TiTaW4 in Cmmm | r²SCAN | field gradient Vzz (Ti): 0.65 ×10²¹ V/m² | field gradient's asymmetry (Ti): 0.13 | quadrupole coupling size (Ti): 3.88 MHz | highest NQR line (Ti): 0.829 MHz | field gradient Vzz (Ta): -1.81 ×10²¹ V/m² | field gradient's asymmetry (Ta): 0.87
Y4Nb2Al3C3 in C2/c | r²SCAN | field gradient Vzz (Nb): 4.51 ×10²¹ V/m² | field gradient's asymmetry (Nb): 0.25 | quadrupole coupling size (Nb): 34.9 MHz | highest NQR line (Nb): 5.79 MHz